(0001) surface of β-Si3N4 with NH2 and NH coverages of 6.0 and 6.0 nm⁻², Cl atom (in BClH2N; bonded to B) of the adsorbed product of the step N-BCl2* + NH3 → N-BCl(NH2)* + HCl (earlier: BCl3 binds at N-H and loses Cl as HCl), at a coverage of 0.67/nm² / PBEsol ΔSCF on r2SCAN+rVV10 geometries (remark: its lab check passed, but had no case like this; the product may have lower forms) / chlorine 2p3/2 ionisation energy referred to the adsorbate-free surface's vacuum level after calibration against a single measured line: 203.62 eV
L21 ScCu2In, orientation-averaged, single crystal, diffuse surface scattering (p = 0) / r2SCAN+SOC + a Boltzmann size-effect model (remark: not checked against measurements; its bulk resistivity comes from a calculation that missed its lab check) / electrical resistivity at T = 295 K for a square cross-section interconnect line with 5 nm width: 41.9 μΩ cm / electrical resistivity at T = 295 K for a square cross-section interconnect line with 10 nm width: 27.8 μΩ cm / electrical resistivity at T = 295 K for a square cross-section interconnect line with 20 nm width: 20.7 μΩ cm / electrical resistivity at T = 295 K for a square cross-section interconnect line with 50 nm width: 16.6 μΩ cm
oxygen impurity at the (11-23)[1-100] symmetric tilt boundary in hexagonal close-packed ruthenium, most stable interstitial segregation site, A = 0.83 nm² per solute atom / r2SCAN meta-GGA (remark: this method missed its lab check) / solute binding energy relative to an interstitial site in bulk Ru, negative if bound: -1.72 eV
gas-phase dissociative electron attachment e⁻ + RhMe2 → RhMe + CH3⁻ / CCSD(T)//ωB97X-D3(BJ) (remark: not checked against measurements; a ground state's spin is unsure) / thermochemical threshold at 0 K: 2.36 eV
layered hexagonal (held flat) AlN with Y on 16.7% of the cation sites, clamped to the wurtzite phase's (0001) plane at +3% biaxial strain, one quasi-random Al40Y8N48 cell / r2SCAN meta-GGA (remark: not checked against measurements) / relative energy (wurtzite film = 0): 229.3 meV per formula unit
pair of neutral Zr and Pt atoms in vacuum, lowest-lying state found, rV(r)/(Z_1Z_2) in atomic units / scalar-relativistic r2SCAN (remark: not checked against measurements; r2SCAN's free Zr atom has a configuration that isn't the lowest in CCSD(T); lacks spin-orbit coupling, which matters here) / screening function at an interatomic distance of 1.8 Å: -4.71e-05 / screening function at an interatomic distance of 2 Å: -0.000204
cobalt disilicide (CoSi2) (Fm-3m), unsupported nanowire of diameter 0.46 nm with its axis along [110], made, modeled as a periodic Co2Si3 cell of 5 atoms / PBEsol on rescaled r2SCAN geometries (remark: functionals differ widely on its moments) / maximum atomic magnetic moment: 0.08 μB / lowest site magnetic moment (largest moment taken as positive): 0.00 μB / sum of local magnetic moments per 5-atom cell: 0.10 μB
molybdenum (Mo) (Im-3m), Ti_Mo-H_i pair, cell with 108 lattice sites, defect–defect distance 3.61 Å, 1 bridging host atom, H 4-fold coordinated to Mo / PBEsol on rescaled r2SCAN geometries (remark: not checked against measurements) / E_bind (> 0 attractive, < 0 repulsive): 0.030 eV
hydroxylated α-cristobalite SiO2(101) (4.9 OH/nm², single silanols), etch step (*O)3Si(OCH3) + HF(g) + H2O(g) → (*O)3SiF + CH3OH(g) + H2O(g) (HF replacing OCH3, with H2O as the proton's relay), 1.63 nm² supercell / transition-state theory on r2SCAN+rVV10 (remark: this method missed its lab check on barriers) / log10 of the rate constant in s⁻¹ for reaction from the adsorbed state at 25 °C: -8.1 / log10 of the rate constant in s⁻¹ for reaction from the adsorbed state at 250 °C: -0.1 / log10 of the rate constant in s⁻¹ for reaction from the adsorbed state at 600 °C: 4.2
LaAu2 (P6/mmm), relaxed using the r2SCAN functional / LAK + Boltzmann transport with a constant mean free path (remark: the same calculation in r2SCAN missed its lab check; the lattice has imaginary phonons at 295 K in one or more functionals) / ordinary Hall coefficient for B ∥ a and ωcτ ≪ 1 at 295 K (RH < 0 for electrons): 0.753 ×10⁻¹⁰ m³/C / ordinary part of the weak-field Hall coefficient at 295 K for H//c (RH < 0 if electron-like): 0.755 ×10⁻¹⁰ m³/C / direction-averaged ordinary low-field Hall coefficient RH at 295 K (negative for electrons): 0.754 ×10⁻¹⁰ m³/C
unmodified (-111) face of monoclinic-phase ZrO2, etch step HBr(g) → Br (on 1 Zr) + H (on 1 O) (HBr splitting its H-Br bond, starting over Zr and O), surface unit cell of 1.33 nm² / rev-vdW-DF2//r2SCAN+rVV10 (remark: not checked against measurements) / reaction energy referenced to the separated reactants: -1.87 eV
α-alumina, niobium substitutional on aluminum, ground-state structure at each charge state q / DD-r2SCAN (remark: the supercell may bias an open shell's anisotropy; not checked against measurements) / lowest principal value of the force dipole tensor at defect charge q = +1, Fermi level at the top of the valence band (positive when it dilates the crystal): 12.5 eV / intermediate principal double-force moment of the defect (elastic dipole, positive = expansive), charge +1, Fermi level at the top of the valence band: 15.2 eV / largest elastic dipole eigenvalue at charge +1, Fermi energy at the valence-band maximum (positive if the lattice expands): 19.9 eV
Pt(111) bearing 3.7 terrace Cl per nm², etch step *PtCl2 + *Cl → PtCl3(g) (the Pt is an adatom, and takes Cl from the terrace), surface unit cell of 1.07 nm² / transition-state theory on r2SCAN+rVV10 (remark: not checked against measurements; its electronic state is in doubt; the products lie above the transition state) / log10 of the first-order rate constant k (s⁻¹) for crossing the barrier at 25 °C: 4.1 / log10 of the first-order rate constant k (s⁻¹) for crossing the barrier at 250 °C: 7.6 / log10 of the first-order rate constant k (s⁻¹) for crossing the barrier at 600 °C: 9.5
an O vacancy near the interface of amorphous HfO2 on amorphous Al2O3, 4.1 Å into the amorphous HfO2 from interface 2, at a site bonded to 3 Hf / HSE06 hybrid DFT (remark: one site in one model) / net magnetic moment (spin only) in charge state +1: 1 μB / shortest Hf-Hf distance across the vacancy in charge state +1: 4.12 angstrom / highest Hirshfeld atomic spin density, on Hf, q = +1: 0.41 μB
Si at the Σ13 (320)[001] symmetric tilt grain boundary in fcc Cu, replacing the least crowded copper atom, one solute atom for every 0.69 nm² / r2SCAN meta-GGA (remark: this method missed its lab check) / solute binding energy relative to a substitutional site in bulk Cu, negative if bound: 0.15 eV
gas-phase dissociative ionization e⁻ + Zr(vinyl)4 → Zr(vinyl)3 + C2H3⁺ + 2 e⁻ / PBE0-D3(BJ)//ωB97X-D3(BJ) (remark: not checked against measurements) / thermochemical threshold at 0 K: 11.80 eV
clean Si(001)-(2×1) whose top two atomic layers are Ge, neutral In atom on Si's site, surface cell area 2.36 nm² / HSE06-D3(BJ)//r2SCAN+rVV10 (remark: r2SCAN+rVV10 missed its lab check; includes a rearrangement of the surface) / energy change on moving the atom from the ninth to the third layer, beneath a dimer row: -0.87 eV / ΔE(9→4) under a dimer row, negative when favorable: -0.36 eV
16-formula-unit anatase TiO2 cell containing 2 B_Ti and 1 oxygen vacancy (V_O), most stable configuration found, cell and ions fully relaxed, P-1 symmetry / r2SCAN+rVV10 (remark: not checked against measurements) / effective co-ordination number of boron: 3 / maximum B displacement from the ideal position: 1.17 angstrom / maximum O displacement from the ideal position: 1.20 angstrom
amorphous HfO2 film surface with an areal OH density of 6.7/nm², MoO2Cl2 adsorbed on a full inhibitor layer of aniline (bound by aniline + OH* → C6H6N* + H2O; 4.2 per nm²), less one molecule per cell,, 1.19 nm² surface unit cell / HSE06-D3(BJ)//r2SCAN+rVV10 (remark: not checked against measurements; includes a rearrangement of the surface; one patch of a glass that a learned potential made; the adsorbed precursor has a lower state, perhaps behind a barrier) / adsorption energy for molecular (undissociated) adsorption, negative if favourable: -1.29 eV
initially bare C-type (bixbyite) In2O3(111) after 2-for-1 substitution of Br for O at 3.4 O sites per square nanometer, surface unit cell of 1.78 nm² / r2SCAN+rVV10 (remark: a rebuilt layer, which a real surface needn't reach) / pre-modification mean Bader charge of surface In that becomes bonded to 1 added Br: 1.92 e / Q_Bader (mean, after modification) of surface In bonded to 1 added Br: 1.89 e / initial mean bond distance to back-bonded O neighbors, intact bonds, for surface In that takes up 1 added Br: 2.185 angstrom / mean interatomic distance along intact In–O back bonds in the modified surface, for surface In binding 1 added Br: 2.166 angstrom
amorphous InGaZnO4, O atom (bonded to 2 In, 1 Ga and 1 Zn at 1.93 to 2.34 Å), defect-free, quenched sample 1 / r2SCAN with semicore states (remark: such values missed their lab check; a learned potential made the glass) / C_Q (e²qQ/h) of ¹⁷O: 4.82 MHz
the gas-phase ion-pair formation e⁻ + AlHF2 → AlF2⁺ + H⁻ + e⁻ / CCSD(T)//ωB97X-D3(BJ) (remark: not checked against measurements) / thermochemical threshold at 0 K: 11.58 eV
gas-phase reaction CO2 → CO + O / CCSD(T)//PBE0-D3(BJ) (remark: not checked against measurements) / enthalpy change for the reaction at 298 K: 519.0 kJ mol⁻¹
bare TiN(100), bis(cyclopentadienyl)dihydridomolybdenum adsorbed, 1.16 nm² cell, gas at 10 Pa / transition-state theory on rev-vdW-DF2//r2SCAN+rVV10 (remark: not checked against measurements; crowded by its periodic images; the adsorbed molecule has a nearly broken bond) / common logarithm of the fraction of sites occupied by the intact molecule at equilibrium at 250 °C, disregarding reactions: 0.0